First-principles data

Ge3Mo2Na3O12 (Ia-3d) was studied in DFT (r2SCAN), where its magnetic moment equals 0.1 Bohr magnetons per atom.
Sr3Sb2Te2S4 (R-3m) was studied in r2SCAN+rVV10, where its modulus of elasticity in shear equals 24 GPa and its Young modulus equals 60 GPa.
Within DFT (r2SCAN), Mn4TiZr (C2/m) is found to have a modulus of elasticity in shear of 84 GPa and a Young modulus of 188 GPa.
an Ag2Hg2O12Te3(001) slab (P2_1/c) was studied in DFT (r2SCAN), where its surface formation energy equals 0.4 J/m².
P15Pd48Si (Cm) was studied in DFT (r2SCAN), where its E_f equals -0.5 eV/atom.
Rh3Ti4 (I4/mmm) was studied in DFT (r2SCAN), where its modulus of elasticity in shear equals 37 GPa and its Young modulus equals 105 GPa.
Within OFR2, Zr7N8 (P-1) is found to have a volume of 13 Å^3/atom.
Interstitial S in Rh17S15 (Pm-3m) was studied in DFT (r2SCAN), where its single-atom sulfur binding energy in the host equals -0.36 eV, its change in cell volume induced by one extra sulfur atom equals 13.2 Å^3 and its change in total magnetic moment of the cell on adding one S atom equals 0.00 μ_B.